Formula, Space group, Functional, Result
ordered PbS₀.₂₅Se₀.₂₅Te₀.₅, No. 160, r2SCAN, atomic volume 35.0 Å³ per atom
Ca₃Hf₂ZrBi₆, No. 12, r2SCAN, volumetric mass density 8.447 g/cm^3; average nearest-neighbor distance 3.052 Å; unit-cell edge length a 7.460 Å; cell parameter along the b axis 12.92 Å; c-axis length 7.838 Å; angle between the a and c axes of the conventional cell 108.5 °